Relaxed structures from a DFT study of these cases:
- a regular C-C bond with added S near the interface of SiO2 on the polar faces of 4H-SiC (model 4)
- a regular C-C bond near the interface of SiO2 on the polar faces of 4H-SiC (model 4)

They can include metastable forms and reference structures, such as a clean host or a free molecule. Learned potentials proposed many of the starting structures, and made any amorphous part.

A periodic cell (C92H8O62SSi118, charge +1, net moment 1 μB), relaxed in HSE06:
281
Lattice="11.0972 0 0 -0.4268 11.089 0 -0.2095 -0.4619 25.8273" pbc="T T T"
C 10.213 9.208 0.566
C 1.643 0.388 0.73
C 9.736 1.12 0.733
C 6.71 1.915 0.703
C 0.761 3.326 0.726
C 8.883 4.118 0.664
C 7.173 9.96 0.68
C 3.768 2.57 0.847
C 5.92 4.711 0.821
C 2.943 5.53 0.795
C -0.043 6.278 0.778
C 8.044 7.027 0.809
C 5.068 7.732 0.843
C 2.183 8.559 0.774
C 4.178 10.661 0.762
Si 6.315 0.148 1.266
Si 8.449 2.369 1.31
Si 1.679 6.787 1.32
Si 9.768 7.517 1.323
Si 0.803 9.741 1.323
Si 8.917 10.454 1.264
Si 3.347 0.837 1.391
Si 0.348 1.604 1.357
Si 2.477 3.813 1.37
Si 10.593 4.566 1.355
Si 7.625 5.301 1.39
Si 4.644 6.001 1.376
Si 6.769 8.237 1.393
Si 5.443 3.053 1.532
Si 3.839 8.966 1.531
C 6.349 0.124 3.204
C 0.361 1.594 3.246
C 8.469 2.346 3.223
C 10.601 4.554 3.248
C 1.661 6.787 3.233
C 9.763 7.52 3.23
C 0.793 9.72 3.226
C 8.909 10.456 3.189
C 3.353 0.842 3.279
C 2.488 3.808 3.268
C 7.623 5.289 3.278
C 4.655 6.012 3.277
C 6.774 8.254 3.277
C 5.476 3.055 3.365
C 3.808 8.982 3.364
Si 9.747 1.099 3.843
Si 1.64 0.357 3.87
Si 6.779 1.828 3.889
Si 3.757 2.569 3.916
Si 0.78 3.32 3.874
Si 8.902 4.057 3.879
Si 5.924 4.794 3.918
Si 2.93 5.538 3.869
Si -0.054 6.287 3.852
Si 8.06 7.021 3.877
Si 5.084 7.737 3.919
Si 2.073 8.494 3.889
Si 10.181 9.235 3.853
Si 7.201 9.982 3.851
Si 4.228 10.722 3.899
C 9.748 1.098 5.746
C -0.061 6.278 5.747
C 10.179 9.238 5.748
C 1.642 0.36 5.761
C 6.777 1.832 5.78
C 3.772 2.572 5.791
C 0.782 3.315 5.76
C 8.903 4.05 5.769
C 5.923 4.794 5.793
C 2.927 5.537 5.758
C 8.052 7.015 5.768
C 5.072 7.748 5.794
C 2.068 8.497 5.772
C 7.198 9.98 5.752
C 4.221 10.719 5.782
Si 8.052 0.604 6.401
Si 5.068 1.346 6.41
Si 2.062 2.089 6.392
Si 10.178 2.818 6.394
Si 7.203 3.558 6.408
Si 4.207 4.303 6.388
Si 1.216 5.042 6.373
Si 9.331 5.778 6.383
Si 6.346 6.518 6.408
Si 3.355 7.26 6.39
Si 0.359 8.004 6.383
Si 8.473 8.745 6.38
Si 5.497 9.482 6.403
Si 2.505 10.224 6.389
Si 10.602 10.962 6.379
C -0.067 -0.121 8.275
C 8.048 0.605 8.303
C 5.068 1.341 8.308
C 2.066 2.097 8.28
C 10.179 2.816 8.303
C 7.203 3.558 8.309
C 4.211 4.296 8.272
C 1.217 5.04 8.262
C 9.324 5.775 8.278
C 6.331 6.516 8.295
C 3.353 7.257 8.28
C 0.357 8.004 8.279
C 8.467 8.743 8.277
C 5.494 9.481 8.306
C 2.505 10.224 8.283
Si 1.647 0.374 8.88
Si 9.746 1.09 8.93
Si 6.773 1.836 8.932
Si 3.78 2.576 8.883
Si 0.787 3.329 8.907
Si 8.912 4.055 8.927
Si 5.911 4.786 8.902
Si 2.928 5.521 8.871
Si -0.063 6.265 8.877
Si 8.038 7.011 8.883
Si 5.055 7.757 8.91
Si 2.075 8.493 8.883
Si 10.172 9.246 8.884
Si 7.202 9.974 8.928
Si 4.209 10.703 8.928
C 2.931 5.506 10.746
C 1.651 0.386 10.754
C 9.736 1.086 10.841
C 6.772 1.838 10.84
C 3.783 2.568 10.764
C 0.785 3.336 10.815
C 8.916 4.059 10.837
C 5.902 4.779 10.795
C -0.058 6.263 10.754
C 8.029 7.008 10.755
C 5.05 7.759 10.809
C 2.074 8.487 10.764
C 10.175 9.251 10.765
C 7.202 9.977 10.835
C 4.206 10.697 10.842
Si 1.657 6.743 11.342
Si 9.754 7.507 11.313
Si 0.8 9.745 11.34
Si 3.355 0.867 11.403
Si 0.355 1.599 11.395
Si 5.462 3.052 11.42
Si 2.517 3.782 11.394
Si 7.608 5.285 11.402
Si 4.617 6.025 11.381
Si 6.77 8.248 11.418
Si 6.347 0.113 11.471
Si 8.477 2.341 11.482
Si 10.618 4.58 11.485
Si 3.751 8.967 11.467
Si 8.906 10.439 11.507
C 9.748 7.504 13.13
C 1.693 6.687 13.188
C 0.841 9.793 13.182
C 3.389 1.015 13.329
C 0.335 1.605 13.254
C 2.624 3.66 13.322
C 7.568 5.272 13.289
C 4.595 6.03 13.256
C 6.776 8.241 13.31
C 6.345 0.117 13.377
C 8.457 2.356 13.411
C 5.305 3.005 13.361
C 3.725 8.964 13.442
C 10.645 4.607 13.493
C 8.916 10.404 13.536
C 3.767 2.541 13.736
Si 1.636 0.403 13.843
Si 8.1 7.016 13.808
Si 0.83 3.273 13.946
Si 5.823 4.796 13.863
Si 2.929 5.473 13.871
Si -0.004 6.478 13.924
Si 5.087 7.711 13.909
Si 1.893 8.421 13.914
Si 10.344 9.096 13.923
Si 9.767 1.097 13.986
Si 6.739 1.848 14.007
Si 8.862 4.112 14.017
Si 4.192 10.728 13.952
Si 7.134 9.93 14.057
C 0.377 8.012 15.132
O 8.436 6.979 15.417
O 1.467 0.433 15.491
S 3.75 2.47 15.535
O 5.641 4.91 15.511
O 2.825 5.427 15.512
O 5.371 7.507 15.523
O 10.03 1.206 15.62
O 6.884 1.956 15.644
O 0.87 3 15.592
O 8.605 4.357 15.639
O 4.236 10.648 15.596
H 4.493 3.591 15.736
O 6.751 9.864 15.683
Si 0.437 1.517 16.166
H 0.378 8.073 16.213
Si 8.465 5.754 16.48
Si 5.613 6.236 16.5
Si 5.436 10.206 16.61
Si 2.899 5.533 17.129
Si 6.744 1.847 17.256
O 7.043 6.027 17.272
O 9.787 5.754 17.39
O 1.442 6.104 17.529
O 4.306 6.305 17.457
O 6.221 0.369 17.552
O 5.57 2.891 17.645
O 0.555 1.446 17.747
O 4.856 9.202 17.758
O 3.25 4.138 17.888
O 8.038 1.995 18.216
Si -0.028 6.222 18.24
O -0.347 7.777 18.562
Si 4.493 3.463 18.713
O 10.5 10.388 19.136
Si 0.241 0.876 19.227
Si 4.574 9.624 19.318
O 3.942 -0.249 19.464
O 3.746 2.302 19.485
O 0.047 5.252 19.548
Si -0.022 8.959 19.62
O 5.398 4.351 19.721
O 10.123 1.777 19.815
Si 8.504 1.958 19.791
O 1.578 9.014 19.759
O 5.96 9.991 20.001
O 1.595 0.952 20.106
Si 3.21 0.981 20.202
O 2.242 6.475 20.226
O 4.016 8.37 20.181
O 7.917 3.369 20.374
Si 2.519 8.025 20.626
O 7.951 0.753 20.73
Si 1.078 5.465 20.763
Si 6.457 3.893 20.884
O 8.25 9.276 20.948
O 10.566 8.491 21.08
Si 7.058 10.337 21.095
O 1.797 4.164 21.404
O 5.809 2.597 21.587
O 8.576 6.756 21.745
O 3.651 1.1 21.763
Si 9.153 8.265 21.81
O 6.57 5.133 21.9
O 0.385 6.189 22.029
O 2.14 8.208 22.202
Si 4.578 2.179 22.525
O 6.535 10.062 22.606
Si 7.5 6.113 22.776
O 3.796 3.536 22.925
Si 2.439 4.372 22.9
Si 1.38 7.026 23.029
O 2.594 5.95 23.302
O 6.636 7.38 23.39
O 9.197 8.573 23.411
Si 6.239 8.944 23.748
O 5.205 1.571 23.894
O 8.243 5.185 23.916
O 4.635 9.03 23.973
O 0.975 1.422 24.132
O 7.655 2.561 24.07
O 10.125 3.269 24.113
O 1.49 3.9 24.089
O -0.012 10.055 24.093
O 2.969 -0.344 24.169
O 0.331 7.467 24.178
Si 10.378 8.679 24.526
Si 8.656 3.739 24.6
Si 1.471 0.002 24.703
Si 0.472 2.843 24.707
Si 6.273 2.288 24.88
Si 3.462 9.623 24.9
O 7.028 9.459 25.067
O 5.745 3.84 25.249
O 2.448 8.332 25.231
H 9.535 0.672 25.462
H 2.766 5.076 25.532
H -0.255 5.803 25.511
H 7.797 6.558 25.547
H 3.628 2.118 25.583
H 4.796 7.28 25.579
